Computed values

GePb3Sn2 in P3m1 by DFT (r2SCAN) => unit cell dimension a 4.654 Å, length of lattice vector c 11.62 Å, density ρ 7.095 g cm⁻³, average distance from each atom to its closest neighbor 2.812 Å, minimum first-shell distance around Sn 2.666 Å, largest Sn–ligand distance in the first coordination shell 2.916 Å